formula & symmetry & functional & remark & result \\
\hline
Nb$_{12}$TaSb$_{3}$ & #47 & DFT-r2SCAN & - & intraband plasma frequency 1.85 eV; root mean square (RMS) electron velocity on the Fermi surface 2.24 ×10⁵ m/s; ρλ 35.4 ×10⁻¹⁶ Ω m²; min. plasma freq. 1.79 eV; largest principal value of ω$_{p}$ 1.88 eV; product of resistivity and electron mean free path along the most favourable axis 34.4 ×10⁻¹⁶ Ω m² \\
C$_{5}$H$_{13}$N$_{3}$O$_{4}$S & #2 & r2SCAN+rVV10 shifted to the HSE06 gap & - & refractive index in the long-wavelength limit 1.72; optical dielectric constant 2.95; RI at 589 nm 1.76; long-wavelength birefringence 0.321; birefringence Δn at 589 nm 0.361; constringence 24 \\
SnBaP & #129 & r2SCAN+rVV10 & - & absorption cross section per unit volume of a small sphere in water from 400 to 700 nm 21 μm²/μm³; absorption cross section per unit volume of a small sphere in water from 700 to 1350 nm 13 μm²/μm³ \\
Ga$_{2}$CrNb$_{3}$C$_{2}$ & #156 & DFT-r2SCAN & - & average Bader charge of Nb 1.25 e; average Bader charge of Cr 1.06 e; average Bader charge of Ga -0.62 e; average Bader charge of C -1.78 e \\
Y3ZnN & Cmcm & DFT-r2SCAN & - & density of states at the Fermi level 0.45 per eV per atom \\
BeRaSiO$_{4}$ & #8 & DFT-r2SCAN & - & average Bader charge of Ra 1.69 e; average Bader charge of Be 1.77 e; average Bader charge of Si 3.33 e; average Bader charge of O -1.70 e \\
NaLa2WO6 & P21/c & r2SCAN+U & - & per-atom electron population of the occupied La(5d) states 1.1; centroid of the occupied La 5d PDOS (E$_{VBM}$ = 0) -4.65 eV; per-atom electron population of the occupied La(4f) states 0.2; centroid of the occupied La 4f PDOS (E$_{VBM}$ = 0) -3.63 eV; per-atom electron population of the occupied W(5d) states 3.2; centroid of the occupied W 5d PDOS (E$_{VBM}$ = 0) -5.30 eV \\
VNb$_{4}$O$_{12}$ & #1 & r2SCAN+U & - & spontaneous magnetization 0.054 T \\
Sc2Ni3Pt3 & Pmmm & DFT-r2SCAN & metallic, and in good metals electrons carry most of the heat & B/G ratio 1.99; longitudinal elastic wave velocity (v$_{l}$) 5.02 km/s; transverse wave speed c$_{T}$ 2.75 km/s; mean sound speed 3.07 km/s; Debye temperature θ$_{D}$ 377 K; minimum lattice contribution to the thermal conductivity 1.0 W/(m·K) \\
RuCr$_{2}$Ta$_{3}$ & #123 & DFT-r2SCAN & - & cell volume per atom 15.0 Å3/atom \\
Ag$_{2}$Rb$_{3}$F$_{9}$ & #164 & DFT-r2SCAN & - & electron effective mass m$_{n}$* (density of states) 5.4 m0; N$_{C}$ (300 K) 3.2e+20 cm⁻³; energy separation to the next conduction band of the same spin 0.24 eV; m$_{h}$ 6.6 m0; m$_{h}$* (DOS) 8.3 m0; 300 K effective density of valence-band states N$_{V}$ 6e+20 cm⁻³ \\
Ga$_{2}$Rh & #63 & DFT-r2SCAN & - & absorptive part of the interband relative permittivity at 3 eV 17; absorptive part of the interband relative permittivity at 5 eV 10 \\
AgYBaTe$_{2}$Se & #12 & DFT-HSE06 & - & calculated energy gap 1.37 eV \\
Zn$_{3}$AuY & #63 & DFT-r2SCAN & - & reflectivity (450 nm) 49 %; reflectivity (550 nm) 60 %; reflectivity (633 nm) 76 %; reflectivity (650 nm) 77 % \\
CeRb$_{2}$As$_{2}$O$_{6}$ & #164 & r2SCAN with spin–orbit coupling & - & spin-splitting energy ΔE (VB) 0.00 meV; α (VB spin splitting) 0.00 eV Å; conduction band spin-splitting energy 0.00 meV; SOC-induced spin-splitting parameter α (conduction band) 0.00 eV Å \\
W7MoSe16 & P-6m2 & r2SCAN+rVV10 shifted to the HSE06 gap & - & refractive index in the long-wavelength limit 3.45; optical dielectric constant 11.9; RI at 589 nm 4.29; long-wavelength birefringence 0.672; birefringence Δn at 589 nm 1.492; E$_{onset}$ (direct absorption, α = 1/μm) 1.93 eV \\